Crystal & Space group & Functional & Result \\
\hline
natroxalate (sodium oxalate) & - & r²SCAN & energy separation between the two highest valence bands 0.00 eV \\
Ac1 O1 P1 Rh1 & P4/nmm & r²SCAN & volume-normalized absorption cross section of a small nanosphere in water (400–700 nm) 13 μm²/μm³; volume-normalized absorption cross section of a small nanosphere in water (700–1350 nm) 11 μm²/μm³ \\